{"compound": "monoclinic W2Re3Co3B4", "space_group": "Pm, No. 6", "system": "non-spin-polarized", "method": "r²SCAN", "rigidity modulus [GPa]": 161, "tensile modulus [GPa]": 420}
{"compound": "beta-LiAsSe2", "method": "r2SCAN+D4", "formation energy [eV per atom]": -0.64}
{"compound": "monoclinic TlTeS2", "space_group": "C2, No. 5", "method": "PBE", "cell volume per atom [Å³ per atom]": 28.5}
{"compound": "tetragonal RbAuBr3", "space_group": "I4/mmm, No. 139", "method": "r²SCAN", "formation energy [eV per atom]": -0.99}